When bismuth replacing vanadium in trizinc divanadate (space group Cmce) (1/4 substitution) is calculated with vdW-DF-cx (remark: doubtful: it includes the strain energy of another functional's geometry), the energy of substitution is 7.43 eV.
When V substituting for Ti in Ti2GaC MAX phase (space group P63/mmc) (1 in 16) is calculated with SevenNet-0 (machine-learned potential), the energy of substitution is 0.65 eV.
We ran GGA-PBEsol on antimony replacing tin in SrCaNi4Sn2 (space group P-6m2) (1/8 substitution) and found that its energy of substitution is -0.37 eV.
When silver replacing aluminum in beta1-Cu3Al (space group Fm-3m) (1/8 substitution) is calculated with PET-MAD-S 1.6 (machine-learned potential), the energy of substitution is 1.40 eV.
We ran r²SCAN+rVV10 on boron replacing carbon in Si3CGe2 (space group C2221) (1/4 substitution) and found that its energy of substitution is 0.06 eV.
When Zn substituting for In (4-fold site) in CaIn5O8 (space group F-43m) (1 in 20) is calculated with TM (remark: doubtful: it includes the strain energy of another functional's geometry), the energy of substitution is -0.34 eV.
When antimony replacing germanium in La2Rh3Ge (space group P63/mmc) (1/6 substitution) is calculated with vdW-DF-C09 (remark: doubtful: it includes the strain energy of another functional's geometry), the energy of substitution is 0.12 eV.
We ran HSE06 on nickel replacing iron in FePt3 (space group P4/mmm) (1/8 substitution) and found that its energy of substitution is 0.83 eV.
We ran SevenNet-0 (machine-learned potential) on Ti substituting for Pt in NiAs-type PtSn (space group P63/mmc) (1 in 16) and found that its energy of substitution is 0.39 eV.
When cobalt replacing iridium in ScIrO4 (space group P21/c) (1/8 substitution) is calculated with r²SCAN (remark: doubtful: the cells may be in different spin or electronic states, so their differences needn't come from the stated change), the energy of substitution is -0.73 eV.
When aluminum replacing germanium in Zr5SnGe2 (space group Fmmm) (1/8 substitution) is calculated with r²SCAN, the energy of substitution is 1.09 eV.
When iron replacing indium (site 4 of 4) in In6NP5 (space group Pmm2) (1/12 substitution) is calculated with HSE06 (remark: doubtful: it includes the strain energy of another functional's geometry), the energy of substitution is 0.94 eV.
When Mg substituting for In in In2Ga2AlAs5 (space group I-4m2) (1 in 6) is calculated with LDA (remark: doubtful: it includes the strain energy of another functional's geometry), the energy of substitution is 0.11 eV.
We ran optB88-vdW on sulfur replacing tellurium in Pd2Te3 (space group R-3c) (1/18 substitution) (remark: doubtful: it includes the strain energy of another functional's geometry) and found that its energy of substitution is 0.00 eV.
When Zn substituting for In in Rh3In (space group I4/mmm) (1 in 8) is calculated with HSE06 (remark: doubtful: it includes the strain energy of another functional's geometry), the energy of substitution is 0.26 eV.
When lithium replacing zinc in TiAu3Zn2 (space group P4/mmm) (1/8 substitution) is calculated with HSE06 (remark: doubtful: it includes the strain energy of another functional's geometry), the energy of substitution is -0.58 eV.
We ran MACE-MPA-0 (machine-learned potential) on sodium replacing gallium in B1 gallium mononitride (1/27 substitution) and found that its energy of substitution is -0.67 eV.
We ran GGA-PBEsol on magnesium replacing indium (4-fold site) in In2Ga2N3As (space group R3m) (1/8 substitution) (remark: doubtful) and found that its energy of substitution is -1.67 eV.
We ran GGA-PBEsol on As substituting for Ge (9-fold site) in Sr5Ge3 (space group I4/mcm) (1 in 12) (remark: doubtful: it relaxed to a cell whose proportions differ from the given one's by over 8%) and found that its energy of substitution is -1.10 eV.
We ran GGA-PBEsol on calcium replacing magnesium (site 3 of 3) in Mg5P8 (space group C2/m) (1/10 substitution) and found that its energy of substitution is -1.10 eV.
When iron replacing cobalt (site 2 of 3) in La2Co5B4 (space group Fmmm) (1/15 substitution) is calculated with r²SCAN, the energy of substitution is 0.37 eV.
When nitrogen replacing oxygen (site 2 of 4) in ferric niobate (space group C2/m) (1/24 substitution) is calculated with HSE06 (remark: not the ground state), the energy of substitution is 5.27 eV.
We ran GGA-PBEsol on phosphorus replacing oxygen in La2C2N4O (space group C2/c) (1/6 substitution) and found that its energy of substitution is 7.17 eV.
We ran r²SCAN on nickel replacing palladium (5-fold site) in MgPd4Sn2 (space group R-3m) (1/16 substitution) and found that its energy of substitution is 0.98 eV.
When Sn substituting for Pb in Rb2ThPbS4 (space group P2/m) (1 in 4) is calculated with rev-vdW-DF2 (remark: doubtful: it includes the strain energy of another functional's geometry), the energy of substitution is 0.26 eV.
We ran r²SCAN on magnesium replacing indium in InGaAl2N4 (space group P-42c) (1/4 substitution) and found that its energy of substitution is 0.15 eV.
When bismuth replacing copper in beta-CuCNS (space group P63mc) (1/8 substitution) is calculated with LDA (remark: doubtful: it includes the strain energy of another functional's geometry), the energy of substitution is 2.46 eV.
When Mn substituting for W in V6WGe (space group Pm-3) (1 in 4) is calculated with HSE06, the energy of substitution is 1.31 eV.
When mercury replacing aluminum (site 1 of 2) in Ga3Al2N4P (space group Cm) (1/6 substitution) is calculated with MACE-MPA-0+D3(BJ) (machine-learned potential), the energy of substitution is 4.86 eV.
We ran BEEF-vdW on Mg substituting for In (site 1 of 2) in In2GaAlAs4 (space group P3m1) (1 in 8) and found that its energy of substitution is -0.18 eV.
We ran rSCAN on palladium replacing platinum in PtAg3 (space group Pm-3m) (1/8 substitution) (remark: doubtful: it includes the strain energy of another functional's geometry) and found that its energy of substitution is -0.24 eV.
We ran LAK on Re substituting for Si in akimotoite (MgSiO3) (space group R-3) (1 in 8) (remark: doubtful: it includes the strain energy of another functional's geometry) and found that its energy of substitution is 4.87 eV.